DFT results

Calculations on a P antisite on the S site in CdGaPS (space group R3m, rhombohedral) with DD-RSH-CAM (remark: further charges may be stable) yield a transition level above valence band (+1/0) of 0.23 eV, a transition level below conduction band (+1/0) of 2.14 eV, a transition level above valence band (0/-1) of 0.69 eV and a transition level below conduction band (0/-1) of 1.68 eV.
Calculations on a neutral missing Ba atom in Ba3Ti3O8 (space group P-1, triclinic) (site 2i at 0.34 0.33 0.67, Ba-rich) with r2SCAN+U yield a defect formation energy of 3.50 eV.
With r2SCAN with HSE06 band edges, we obtain for K substituting for Ba in BaZn2(PO4)2 (space group P21/c, monoclinic) (in the growth that favours it most) (remark: further charges may be stable) a formation energy with Fermi level at valence band top (charge 0) of 1.16 eV and a formation energy with Fermi level at valence band top (charge -1) of 2.79 eV.
With DFT (r2SCAN), we obtain for diffusion of the In_Al-v_Al complex in AlN (q=-3) (remark: this method missed its lab check) a migration barrier (within the (0 0 1) plane) of 2.42 eV.